Computed values

Compound & Space group & Case & Theory & Result \\
\hline
Ti2Cr2CN3 & R-3m & (11-20) surface, 7.4 Å film & DFT-r2SCAN & density of states N(E) averaged over approximately EF ± 0.2 eV 0.524 states/eV per atom; spin polarisation near the Fermi level 27.07 %; largest on-site spin moment 2.200 Bohr magnetons \\
InAlSc4N6 & No. 65 & - & DFT-PBEsol & cell volume per atom 11.0 Å³ per atom \\
ZrTiSi & I4/mmm & - & DFT-PBEsol & bulk modulus B0 141 GPa \\
ordered Mg0.5Hg0.5Se & No. 11 & neutral native Hg interstitial (Hg_i), 32-atom supercell, elemental reference states & PET-OMAD-S (machine-learned potential) & ΔEf 1.57 eV \\
Fr2WOCl5 & I4mm & - & DFT-r2SCAN & density of states N(E) averaged over approximately EF ± 0.4 eV 0.297 states/eV per atom \\
In3Cu2Au3Pd & No. 189 & - & DFT-r2SCAN & a-axis lattice constant 7.627 Å; lattice parameter c 3.084 Å; ρ 12.49 g/cc; average nearest-neighbor distance 2.746 Å; minimum interatomic distance 2.710 Å \\
VSnSe4 & - & S substituting for Se (next to 2 Sn and 1 V) in a sheet, 6.25% S & mBEEF & electron work function 6.18 eV \\
Al4AuPd & - & (101)-oriented film, ~14 Å slab cut parallel to {111} of the cubic parent structure, with Ga occupying the outermost Al sites & HISS & calculated electronic band gap 0.00 eV \\